Simulation summary

r2SCAN meta-GGA gives Mg₆SSeTe₄ (space group #156) a volume of 30.4 Å³ per atom.
r²SCAN+rVV10 gives TaSn2Pt2Se10 (space group P-3m1) a density of states within about 0.4 eV of the Fermi level of 0.199 states/eV per atom.